Simulation summary

Crystal & Space group & System & Method & Remark & Result \\
\hline
inward hopping of O atoms at the stepped (211) facet of Ir & - & O overlayer of areal density 15.1 nm⁻² (11 atoms per cell), most weakly held atom penetrating from its optimal site no more than 2.15 Å beneath the surface to its optimal site 2.15 to 4.3 Å beneath it, remainder left adsorbed & RPBE + harmonic transition-state theory on rescaled rev-vdW-DF2 geometries and vibrations & not checked against measurements & log₁₀ rate constant (s⁻¹) at 200 °C -25.6; log₁₀ rate constant (s⁻¹) at 300 °C -18.8; log₁₀ rate constant (s⁻¹) at 400 °C -14.0 \\
monoclinic HfO2 & P21/c & N on O's site next to a vacancy of O, on the O site with 4 Hf neighbours at a mean 2.20 Å and the O site with 3 Hf neighbours at a mean 2.08 Å, net spin 1 μB at charge +2 and 0 μB at charge +1, in a metastable form at charge +2 & DFT (r2SCAN) & one charge is never the lowest (negative U); the host also self-traps holes; from an extrapolated curve; such barriers missed their lab check, and real ones can be far lower & classical hole-capture energy barrier from the crossing of the configuration-coordinate curves, initial charge +1 0.17 eV; Marcus barrier for hole capture in charge state +1 0.18 eV \\
Ti3AlC(001)/monoclinic HfO2(001)/Ti3AlC(001) & - & Al atom (bonded to 1 O at 1.86 Å and 7 Ti at 2.79 to 3.07 Å; bonded to the added O; in the electrode's outer plane) at interstitial O (1.9 Å into the monoclinic HfO2(001) from the electrode's outer plane) in a stack & LAK ΔSCF on r2SCAN geometries & atoms' shifts narrowly missed their lab check; one small model of the interface; the stack's own moments are left out; the frozen core made Al's shifts 12% off in test molecules & change in the same atom's Al 2p binding energy on introducing the defect 0.65 eV \\
amorphous Ga-Zn-O with Ga:Zn = 2:1 & - & O atom (bonded to 2 Ga and 1 Zn; 2.86 Å from the defect) at interstitial H (charge -1; as H on metal; nearest metals Ga at 1.5 Å, Ga at 2.6 Å, Ga at 2.8 Å, Ga at 3.1 Å and Zn at 3.1 Å) & DFT (r2SCAN) & such values missed their lab check; a learned potential made the glass; usually not the lowest form at this charge; includes a lasting rearrangement of the glass & ¹⁷O NMR quadrupolar coupling parameter C_Q 4.78 MHz; electric field gradient asymmetry parameter 0.76 \\
GaN & P63mc & O_i at a perfect screw dislocation on the basal plane, Burgers vector 1/3⟨11-20⟩, line along ⟨11-20⟩, core structure: shuffle set, in the middle of a six-membered ring, one defect per 12.7 Å of line & HSE06 on r2SCAN geometries & the same calculation in r2SCAN missed its lab check in Si; the core shifts or is rebuilt, so it depends on the defects' spacing & defect–dislocation interaction energy at defect charge q = 0, with attraction counted as positive 3.80 eV \\
the reaction Mo((CH3)3CN)2(N(CH3)2)2* → Mo((CH3)3CN)(N(CH3)2)2* + (CH3)3CN* on Mo(110) precovered with 5.7 CH3 per nm² & - & 1.75 nm² cell & RPBE//rev-vdW-DF2 & getting through the layer probably has a higher barrier; it binds differently on the clean surface & change in transition-state energy from the clean surface, with both energies relative to the gas 5.24 eV \\
hydroxylated monoclinic ZrO2(001), with 7.5 bridging OH per nm², after replacing 0.9 OH per nm² by Br & - & 1.07 nm² supercell & HSE06//r2SCAN+rVV10 & - & shift of the vacuum level from the unmodified surface, relative to the potential deep in the slab 0.40 eV \\
zinc-blende GaP & F-43m & Cd on Ga's site next to a vacancy of P, charge +1, spin 1/2, about Cs symmetry & r2SCAN on HSE06 geometries & this charge is never the stable one & total cadmium spin population 0.12 electrons; total gallium spin population 0.61 electrons; total phosphorus spin population 0.27 electrons \\
nitrogen on the oxygen site with added fluorine near the interface of a-Al2O3 on a-InGaZnO4 & - & depth in a-InGaZnO4 = 6.5 Å, relative to interface 1 & hybrid DFT (HSE06) & one site in one model; its depth differs with its charge & net spin magnetic moment in charge state +5 1 μ_B; largest atomic Hirshfeld spin population, on N, charge state +5 0.43 μ_B \\
lateral Al transport along the coincidence interface of the (111) face of Cu with the Si-terminated (111) face of 3C-SiC & - & 13:9 coincidence cell, rotation angle 13.9°, SiC strained by -1.4% and -1.4% & DFT (PBEsol) & the same calculation in r2SCAN missed its lab check; an idealized interface & Arrhenius activation energy for diffusion along [-101], including any point-defect formation term 1.75 eV; Arrhenius activation energy for diffusion along [1-21], including any point-defect formation term 1.75 eV; activation energy in the easiest direction minus the bulk value -0.23 eV; difference between grain-boundary and bulk activation energies plus segregation energy (lowest-barrier direction) -0.20 eV \\
H out-diffusion at the stepped Ru(10-15) surface & - & hydrogen overlayer of 9.9 atoms/nm² (10 per cell), most loosely bound atom migrating from its most stable interstitial site in the top 2.15 Å to its most stable adsorption site, others left adsorbed & RPBE on rescaled rev-vdW-DF2 geometries & not checked against measurements & overall activation energy (no ZPE) 0.33 eV \\
6-cation-layer free-standing (0001) slab of hexagonal wurtzite AlN (P63mc) & - & 2×2 in-plane cell, positive termination decorated with Cl⁻ and negative termination with H⁺, 2 of each per 33 Å² & LDA on r2SCAN+rVV10 geometries & not checked against measurements; includes the effect of the field from its faces' net charge; the bare film is only metastable & HCl adsorption energy per pair of charges placed on the faces, relative to the clean slab (negative if exothermic) -5.955 eV \\
InGaZnO4 & - & recoil event initiated on the oxygen sublattice, Ga/Zn-ordered layered cell with b shortest and c longest, coordinated by 3 In and 1 Zn, 182-atom cell, 0 K, kick tilted about 3° from [100], 60° off the closest bond direction, missing the In atom 3.9 Å downrange by 0.9 Å, one MD trajectory at 14.3 eV recoil energy & r2SCAN molecular dynamics & - & primary knock-on atom (PKA) kinetic energy E_k at a simulation time of 311.75 fs 0.36 eV \\
α-cristobalite SiO2(101) slab with 4.9 single Si–OH groups per square nanometer of surface & - & reaction O-AlMeCl* + H → O-AlMe* + HCl (ligand's removal by a hydrogen atom; following O-H* + AlMe2Cl → O-AlMeCl* + CH4; the grafted Al is bonded to one O and one OH of the surface), cell area 1.63 nm² & transition-state theory on HSE06-D3(BJ)//r2SCAN+rVV10 & not checked against measurements & log10 reaction rate (s⁻¹ per free site, from the gas, 1 Torr, 100 °C) -9.8; log10 reaction rate (s⁻¹ per free site, from the gas, 1 Torr, 200 °C) -6.5; log10 reaction rate (s⁻¹ per free site, from the gas, 1 Torr, 300 °C) -4.4; log10 reaction rate (s⁻¹ per free site, from the gas, 1 Torr, 400 °C) -3.0 \\
amorphous In-Ga-Zn oxide (In:Ga:Zn = 1:2:1) & - & O atom (of a hydroxyl; neighbours Ga at 1.88 Å (which has 4 O), In at 2.21 Å (6 O); H at 1.000 Å; 1.0 Å from the defect) at interstitial H (charge +1; as a hydroxyl; nearest metals Ga at 2.3 Å, In at 2.6 Å, Ga at 2.8 Å, Ga at 2.8 Å and Ga at 2.9 Å), 1 eV broadening, energy scale calibrated to ZnO's measured peak & r2SCAN with a full core hole & not checked against measurements; a learned potential made the glass & O K-edge XANES peak height (absolute cross section, peak 1 of 3) 0.88 Mb; oxygen K-edge photoabsorption cross section at peak 2 of 3 1.24 Mb; O K-edge absorption cross section at the 3rd of 3 peaks 1.41 Mb \\
interstitial carbon near the interface of SiO2 on Si3N4 & - & 1.3 Å into the amorphous SiO2 from interface 2, bonded to 1 N + 1 O + 1 Si at charge +2, bonded to 1 O + 2 Si at charge -2 & DFT (r2SCAN) & one site in one model; the defect moves or rebonds away from this site; the same calculation in HSE06 missed its lab check & defect level (0/-1) above E_V of a-Si3N4 1.86 eV \\
c-Si & - & (Ga_Si + Te_Si) complex, charge 0, spin 1/2, about C3v symmetry, nucleus: Si with 4 Si at 2.35 to 2.36 Å, 5.77 Å from the atom with the most spin, mean of 3 alike & DD-PBE0 on HSE06 geometries & the cell is far too small for this state; sensitive to the k-mesh; the isotropic part lacks core polarization & isotropic part of the ²⁹Si hyperfine tensor -22.0 MHz; anisotropic part b of the silicon-29 hyperfine interaction (where A∥ = a + 2b) -0.20 MHz \\
adsorbed H atom on C-precovered Rh(211), C precoverage 5.6 × 10¹⁴ cm⁻² & - & supercell area of 1.07 nm² & r2SCAN+rVV10//rev-vdW-DF2 & the same calculation in rev-vdW-DF2 missed its lab check on clean surfaces; the layer rearranges into a lower form than its reference; the slab's lower magnetic state isn't used & ΔE_f (vs. H2(g)) -0.65 eV; weakening of adsorption relative to the clean surface (positive if weaker) 0.03 eV \\
TiAl3 & I4/mmm & Rh_Ti, Δμ_i ≤ 0 and vacancy E_f ≥ 0 as the only bounds on the rich limits, no limits from other compounds & RPBE on r2SCAN geometries & not checked against measurements & solution energy of Rh under Ti-rich conditions, relative to bulk Rh -0.17 eV; solution energy of Rh under Al-rich conditions, relative to bulk Rh -1.72 eV \\
decomposition of Al(CH3)2Cl* to Al(CH3)2* + Cl* over Al/Ir-terminated IrAl(110) in the presence of coadsorbed PF3 (2.9 nm⁻²) & - & supercell area of 1.02 nm² & RPBE//rev-vdW-DF2 & no saddle was found on the path & highest energy on the proposed pathway, relative to the vapour-phase reactant 0.33 eV \\
Co & P63/mmc & hydrostatic tensile loading & DFT (PBEsol) & not checked against measurements; in PBEsol an instability sets in before the peak & ideal hydrostatic tensile strength (first maximum of the true stress) 37.3 GPa; average engineering linear strain at the stress maximum 14 %; normalised ideal triaxial strength σ_max/(3B) 0.051 \\
amorphous In-Ga-O with In:Ga = 2:1 & - & In atom (neighbours O at 2.07, 2.09, 2.16, 2.23, 2.37 and 2.55 Å; nearest metal Ga at 3.20 Å; 3.06 Å from the defect) at interstitial H (charge +1; as a hydroxyl; nearest metals In at 2.5 Å, In at 2.5 Å, In at 2.8 Å, In at 3.0 Å and In at 3.1 Å) & DFT (r2SCAN) & not checked against measurements; a learned potential made the glass; without the cell's charged background, about 0.2 eV higher per unit of positive charge; with the core hole its sign may differ & initial-state ΔBE(In 1s) vs. the In mean in the defect-free film 0.39 eV; initial-state ΔBE(In 1s) vs. the same atom without the defect 0.42 eV \\
TiSi2 & Cmcm & Cd solute, Δμ_i ≤ 0 and vacancy E_f ≥ 0 as the only bounds on the rich limits, no limits from other compounds & RPBE on r2SCAN geometries & not checked against measurements & equilibrium interstitial diffusion activation energy Q in the Ti-rich limit, measured from its lowest-energy site 6.17 eV; equilibrium interstitial diffusion activation energy Q in the Si-rich limit, measured from its lowest-energy site 5.48 eV \\
rhombohedral LaAlO3 & R-3c & N on O's site next to a vacancy of O, charge +1, atom: Al with 4 O at 1.79 to 1.91 Å and 1 N at 1.86 Å, 1.9 Å from the defect & DFT (r2SCAN) & - & ground-state partial charge on aluminum from Bader analysis 2.46 e; shift in the QTAIM atomic charge of Al from its value in the defect-free crystal -0.06 e \\